DFT results

amorphous indium zinc oxide with an atomic In:Zn ratio of 1:2, O atom (bonded to 1 In and 3 Zn at 1.96 to 2.16 Å), defect-free, melt-quenched sample 4 by LAK on r²SCAN geometries (remark: such values missed their lab check; a learned potential made the glass) -> quadrupole coupling C_Q of ¹⁷O -1.66 MHz
ferroelectric o-phase (Pca21) HfO<sub>2</sub> (001) layer between two grounded Mo (110) contacts, 8 cation planes thick, bcc Mo strained to fit the film, abrupt single-domain model, polarization counted from cubic fluorite, with 1/2 O added and 1/2 H added for each outermost cation at its top interface, at the top electrode by LDA on r²SCAN+rVV10 geometries (remark: the same calculation in r2SCAN+rVV10 missed its lab check; includes any change in the interface's bonding) -> change in the electron barrier on polarization switching (pointing away from the electrode minus toward it) 0.14 eV
unsupported (001) nanosheet comprising 6 cationic layers of orthorhombic Pca21-HfO<sub>2</sub>, c-axis polarization, 1×2 surface periodicity, positive face gaining and negative face losing 1 O²⁻ per 52 Å² by LDA on r²SCAN+rVV10 geometries (remark: not checked against measurements; it may have no barrier to the lower form; only metastable) -> surface energy (mean of both faces) 2.22 J/m², energy relative to the bulk monoclinic (P21/c) phase 654.4 meV per cation, vacuum level at the polarization's positive face minus that at its negative face -0.49 eV
aqueous oxidation of the Si-Si bond of SiH(OH)-SiH2 in the ring SiH(OH)(SiH2)3 (a cluster model of amorphous silicon) by H2O2, etchant conc. 1 M, 3 added explicit waters, alternate to the lowest path located, single-step oxidation mechanism by ωB97M-V/SMD//B3LYP-D4 (remark: this method missed its lab check) -> Gibbs energy barrier at 25 °C (largest rise from the reactants or any minimum reached first) 81.2 kJ/mol
α-cristobalite SiO2(101) with 4.9 single silanols per nm², reaction O-Nb(OEt)4* + H2O → O-Nb(OH)(OEt)3* + EtOH (co-reactant's ligand exchange; following O-H* + Nb(OEt)5 → O-Nb(OEt)4* + EtOH; the grafted Nb is bonded to one O and one OH of the surface), 1.63 nm² cell by HSE06-D3(BJ)//r²SCAN+rVV10 (remark: not checked against measurements) -> adsorption energy before reaction (negative if bound) -0.81 eV, reaction energy (from the separated reactants to the separated products) 0.49 eV, reaction energy (from the separated reactants to the separated products, at the best site found) 0.08 eV, reaction energy (from the separated reactants to the adsorbed products, before desorption) -0.77 eV, desorption energy of the gaseous product 1.26 eV
germanium (100) surface in the 2×1 reconstruction with one hydrogen atom at each end of every dimer, etch step (*Ge)GeI3 → *GeI + GeI2(g) (GeI2 leaving; once the site has reacted with 2 HI), computational cell spanning 1.28 nm² in the surface plane by rev-vdW-DF2//r²SCAN+rVV10 (remark: r2SCAN+rVV10 missed its lab check on barriers; may include the relief of strain in an etched pit) -> reverse barrier (from the adsorbed products) 0.27 eV
wurtzite ZnO, Tc substitutional on Zn, charge +2, spin 1/2, about Cs symmetry, nucleus: Zn with 4 O at 1.97 to 2.02 Å, 3.42 Å from the atom with the most spin by r²SCAN on HSE06 geometries (remark: the ground state is unsure; the isotropic part lacks core polarization) -> isotropic ⁶⁷Zn hyperfine coupling a 9.89 MHz, axial ⁶⁷Zn hyperfine coupling b (A∥ = a + 2b) 0.57 MHz
the gas-phase ligand exchange HfH3F + SiH4 → HfH4 + SiH3F by transition-state theory with Eckart tunneling on ωB97M-V//ωB97X-D3(BJ) (remark: not checked against measurements) -> log10 of the rate constant in cm³ molecule⁻¹ s⁻¹ (100 °C, high-pressure limit) -27.7, log10 of the rate constant in cm³ molecule⁻¹ s⁻¹ (200 °C, high-pressure limit) -24.2, log10 of the rate constant in cm³ molecule⁻¹ s⁻¹ (300 °C, high-pressure limit) -22.0, log10 of the rate constant in cm³ molecule⁻¹ s⁻¹ (400 °C, high-pressure limit) -20.5
sublimation 1/2 Er2(OtBu)2(C5H5)4(s) → ErC14H19O(g), crystalline molecular solid, P21/c symmetry, primitive-cell Z = 2 by PBE0-D4//rev-vdW-DF2 (remark: the same calculation in rev-vdW-DF2 missed its lab check on differences between like compounds) -> static sublimation energy (no vibrations) 167.2 kJ/mol, sublimation enthalpy at 298 K 157.9 kJ/mol
originally bare monoclinic ZrO<sub>2</sub>(-111) on which O has been replaced by 2 F at 6.8 per nm², recoil ejection of ZrF from the surface, E<sub>kick</sub> = 14.21 eV away from the surface along its normal, on ZrF as a whole incl. bridging ligands, single run, 4 Zr-O, 3 Zr-F and 1 F-Zr anchoring bonds, Zr 2.95 Å below the topmost atom, 1.33 nm² cell, 0 K, fragment tracked as kicked atoms with attached ligands, dissociated ones removed by r²SCAN molecular dynamics (remark: may be off, as the trajectory didn't conserve energy well) -> force pulling the departing fragment back (at 10.39 fs) 5.78 eV/Å, force pulling the departing fragment back (at 22.52 fs) 5.40 eV/Å, force pulling the departing fragment back (at 36.25 fs) 3.86 eV/Å, force pulling the departing fragment back (at 50.49 fs) 2.26 eV/Å, force pulling the departing fragment back (at 67.66 fs) 2.01 eV/Å, force pulling the departing fragment back (at 86.18 fs) 1.79 eV/Å
CaTiO<sub>3</sub> in the perovskite structure with 4 La and 4 Sc substituting for Ca and Ti, respectively, per 8 f.u., one SQS supercell relaxed to zero stress, P1 symmetry, pseudocubic a ≤ b ≤ c by DFT-PBEsol (remark: not checked against measurements; the perovskite cell's tilts and polarity may come from its cation order) -> mean bond angle at the anions that join octahedra 151.5 degrees, largest deviation of a cell angle from 90° 1.1 degrees
low-density a-InGaZnO<sub>4</sub> (ρ = 5.53 g/cm³), O atom (neighbours Zn at 1.98 Å (which has 4 O), Zn at 2.00 Å (4 O), In at 2.16 Å (5 O), In at 2.20 Å (6 O)), pristine, quenched model 7, 1 eV broadening, energies calibrated against the measured ZnO peak by r²SCAN with half a core hole (remark: such values missed their lab check; a learned potential made the glass) -> onset of the O K-edge absorption (where the cross-section reaches 0.25 Mb) 532.07 eV, centroid of the O K-edge absorption (over 528 to 548 eV) 538.43 eV, peak energy of the O K-edge absorption (1st of 2 peaks) 534.0 eV, peak energy of the O K-edge absorption (2nd of 2 peaks) 536.7 eV